the P_Cu substitution at the CSL Σ5 (310)[001] symmetric tilt boundary in θ CuAl2 (in the boundary plane on an Cu site, 1 solute per 0.91 nm²) was studied in r2SCAN (remark: not checked against measurements), where its bulk-to-segregation-site energy difference for the solute, substitutional in bulk CuAl2 as reference (negative = exothermic segregation) equals 0.13 eV.